DFT results

compound  symmetry  method  energy of mixing from AlAs and AlN in the F-43m structure [meV/atom]
Al4AsN3  P-43m  LDA  368.9